DFT results

Task: estimate the TM result for a BaCu2Al(010) slab [Pmmn, no. 59] (d_slab = 3.5 Å).
Answer: work function 3.63 eV

Task: estimate the HSE06 result for an Ir2NiCu2Al5(010) slab [Amm2, no. 38] (d_slab = 6.3 Å).
Answer: work function 4.79 eV

Task: estimate the r2SCAN+SOC result for the (010) surface of ScHf2Zr3N6 [C2/m] (4.8 Å film).
Answer: work function 3.30 eV

Q: What does r2SCAN+SOC give for a Sc2AuGa3(11-20) slab [P3m1, no. 156] (d_slab = 4.3 Å)?
A: The work function is 4.35 eV.